First-principles data

| formula | case | functional | remark | result |
|---|---|---|---|---|
| bare TiN(100) | reaction [C7H8N]* + MoO2Cl2 → Cl* + [C7H8N]MoO2Cl at a full inhibitor layer of p-toluidine (bound by toluidine → C7H8N* + ½ H2; 5.6 per nm²), 1.78 nm² cell, gas at 10 Pa | transition-state theory on r2SCAN+rVV10 | not checked against measurements; from a constrained structure, not a true saddle; other bonds change too; the final products' energy is unknown; the top may be a constrained point on the way into the layer; with estimated vibrations | base-10 logarithm of the per-site net rate in s⁻¹ at 250 °C, assuming no competing reactions -47.0; base-10 logarithm of the per-site net rate in s⁻¹ at 400 °C, assuming no competing reactions -37.0; base-10 logarithm of the per-site net rate in s⁻¹ at 550 °C, assuming no competing reactions -30.6 |
| amorphous HfO2 with 6.7 OH per nm² | reaction [C2H2N3]* + HfCp(NMe2)3 → NMe2* + [C2H2N3]Hf(C5H5)(NMe2)2* (HfCp(NMe2)3 = (cyclopentadienyl)tris(dimethylamido)hafnium) at a full inhibitor layer of 1,2,4-triazole (bound by triazole + OH* → C2H2N3* + H2O; 4.2 per nm²), less one molecule per cell,, 1.19 nm² cell | optB88-vdW//r2SCAN+rVV10 | not checked against measurements; one patch of a glass that a learned potential made | energy of the adsorbed products relative to the separated reactants -0.92 eV |
| hydroxylated α-cristobalite SiO2(101) (4.9 single silanols/nm²) | reaction O-H* + MoCl5 → O-MoCl4* + HCl, 1.63 nm² cell, gas at 10 Pa | transition-state theory on r2SCAN+rVV10 | this method missed its lab check on sticking probabilities; a lower path may exist; a proton moves first, over the path's highest saddle | decadic logarithm of the reaction probability per incident molecule at 250 °C -1.9 |
| bare W(110) slab | reaction W-[C4H11Si]* + MoCl5 → W-MoCl4* + [C4H11Si]Cl at a full inhibitor layer of butylsilane (bound by SiH3(nBu) → SiC4H11* + ½ H2; 4.7 per nm²), 1.48 nm² cell, gas at 10 Pa | transition-state theory on optB88-vdW//r2SCAN+rVV10 | not checked against measurements; from a constrained structure, not a true saddle; the adsorbed precursor is ionized, so this holds only at about one per cell; the top is only an upper limit; the top may be a constrained point on the way into the layer; with estimated vibrations | Arrhenius activation energy of the reaction from the adsorbed state at 400 °C 1.23 eV; log10(k/s⁻¹) from the adsorbed state at 400 °C 2.6 |